Computed values

[PBEsol] monoclinic WAlO4 (space group C2/m, No. 12): calculated electronic band gap = 1.08 eV
[HSE06] LaNi4Cu (space group F-43m): calculated electronic band gap = 0.00 eV [lab value: LaNi4Cu (Haucke compound, P6/mmm): band gap 0 eV (a metal, no gap)]
[r2SCAN] tetragonal HfPdIn2 (space group P4/mmm, No. 123): calculated electronic band gap = 0.00 eV
[vdW-DF2] monoclinic Sb2STeSe (space group P2/m, No. 10) (remark: doubtful: the gap is so narrow that the bands may be crossed or inverted): calculated electronic band gap = 0.10 eV